Simulation summary

Cr<sub>4</sub>CoRh in F-43m by TPSS => density of states N(E) averaged over approximately E<sub>F</sub> ± 0.2 eV 0.818 states/eV per atom
ZrSeTe in I212121 by GW (G0W0 from HSE06) => onset of the high-absorption region (α ≥ 10/μm) 2.774 eV, reflectance at 589 nm 22.11 %, n at 589 nm 2.775, k at 589 nm 0.000, n at 193 nm 1.461, k at 193 nm 1.514
LuTi<sub>2</sub>FeN in P4/mmm, at 3 GPa by revTPSS => magnetic moment 0.4 μB per atom
Ca<sub>2</sub>VInAl<sub>2</sub>S<sub>8</sub> in P-42m by HSE06 => bulk elastic modulus 39 GPa
delafossite LaCuO2 in R-3m, -3% biaxial strain in the (11-20) plane by vdW-DF => calculated E<sub>g</sub> 2.6 eV
Ga<sub>2</sub>Al<sub>5</sub>Sb<sub>7</sub> in R3m, +2% biaxial strain in the (0001) plane by r²SCAN => length of lattice vector a 4.452 angstrom, c lattice constant 74.03 angstrom, density ρ 4.416 g cm⁻³, average nearest-neighbor distance 2.675 angstrom, shortest Ga–X distance (X in the first shell) 2.658 angstrom, largest Ga–ligand distance in the first coordination shell 2.706 angstrom
ordered ZrAuAl<sub>1.5</sub>Ga<sub>0.5</sub> in Fmmm by r²SCAN => density ρ 8.684 g cm⁻³, average nearest-neighbor distance 2.869 angstrom, length of lattice vector a 7.948 angstrom, lattice parameter b 8.276 angstrom, c lattice constant 8.455 angstrom, mean distance d<sub>avg</sub> of the 12 nearest atoms from the Zr site 2.909 angstrom
Ca<sub>3</sub>CrN<sub>3</sub> in Cmcm, on the lattice of Ca3TiN3 by PBEsol => average nearest-neighbor distance 2.073 angstrom, mean distance d<sub>avg</sub> of the 3 nearest atoms from the Cr site 1.783 angstrom
Y<sub>2</sub>ScZn<sub>6</sub>Al<sub>6</sub> in Fmmm by r²SCAN => θ<sub>D</sub> from the mean sound velocity 436.0 K
CoNb<sub>6</sub> in I4/mmm, -0.75% uniaxial strain along [001] by PBEsol => density of states N(E) averaged over approximately E<sub>F</sub> ± 0.2 eV 1.016 states/eV per atom, strain energy 0.627 meV atom⁻¹, stress along the uniaxial loading direction (positive for tension) -1.554 GPa
C4H8N3O4As in P1 by N12 (remark: doubtful) => m<sub>h</sub>* (harmonic average over directions) 5.672 m_0
ordered LaAl<sub>0.75</sub>Ga<sub>0.25</sub> in C2/m by r²SCAN => θ<sub>D</sub> from the mean sound velocity 277.4 K
ordered W<sub>1.5</sub>Mo<sub>1.5</sub>Ni in P4mm, +4.5% shear strain between [001] and [110] by r²SCAN => average nearest-neighbor distance 2.676 angstrom, shortest Ni–X distance (X in the first shell) 2.673 angstrom, largest Ni–ligand distance in the first coordination shell 2.791 angstrom
SnH<sub>2</sub>F<sub>2</sub> in C2/c by GW (G0W0 from r2SCAN) => calculated E<sub>g</sub> 8.3 eV
antimony selenobromide in P6<sub>3</sub>mc by GW (G0W0 from PBE) => calculated direct band gap 1.432 eV
NbPt<sub>2</sub>Se<sub>4</sub>STe in Cm by HSE06 (remark: doubtful: it includes the strain energy of another functional's geometry) => enthalpy of formation -0.5 eV/atom